Calculated properties

Al2Ca2O7Si (space group P2_1, #4), (1 0 0) surface, top layer half a layer of Ca, then Ca, from the bulk band edges by r2SCAN => E_vac − E_CBM -1.37 eV
alpha-quartz SiO2 (space group P3221), Al on Si's site next to As on Si's site by HSE06 => (+/0) defect level above the top of the valence band 0.43 eV, (+/0) defect level below the bottom of the conduction band 7.35 eV, (0/2-) defect level above the top of the valence band 5.52 eV, (0/2-) defect level below the bottom of the conduction band 2.27 eV
FeS8Ti4 (space group C2/m, #12), (0 0 1) surface, top layer 2 S, then 2 Ti by r2SCAN => vacuum work function 5.75 eV
brownmillerite-type In2O5Sr2, (0 1 0) surface, top layer half a layer of O, then O by r2SCAN => average surface stress (fxx + fyy)/2 (positive in tension) -0.6 N/m
HfSn (space group P2_13, #198), (1 1 1) surface, top layer Hf, then 3 Sn and, on the other side, top layer Sn, then 3 Hf by r2SCAN => surface energy γ̄ (mean of top and bottom surfaces) 1.43 J/m2, directionally averaged mean tensile surface stress f 1.6 N/m
AuRhS2 (space group R-3m, #166), (01-12) surface, top layer S, then AuRh by r2SCAN => outward relaxation of surface S atoms relative to the slab center -0.12 Å
InAl7N8 (space group Cm), N on Al's site, site 4b at 0.34 0.25 0.18 by HSE06 (remark: further charges may be stable) => ZPL energy for hole capture by the -1 charge state 2.45 eV, Franck–Condon shift for hole capture at charge -1 1.02 eV, mean phonon energy ħω for hole capture at q = -1 78 meV, Huang–Rhys factor (lower bound) for hole capture in the -1 charge state 13.1, classical barrier height Eb for nonradiative h⁺ capture at q = -1 0.50 eV, vertical emission energy for radiative hole capture by the -1 state 1.43 eV
CuFO3P (space group P-1, #2), (1 1 1) surface, top layer OF, then Cu by r2SCAN => outward relaxation of surface O atoms relative to the slab center -0.18 Å, outward relaxation of surface F atoms relative to the slab center 0.32 Å